First-principles data

Task: estimate the r²SCAN+rVV10 result for Fe_4 on α-cristobalite SiO₂(101) with 4.9 F/nm² (lowest in energy among the heaped or upright isomers).
Answer: shortest intracluster Fe–Fe distance 2.22 Å, d_min(O_surf) 2.03 Å, cluster net charge from Bader analysis 1.05 e, total Hirshfeld spin moment of the cluster 11.9 μ_B and E_adh, frozen free-cluster reference (positive = bound) 0.96 eV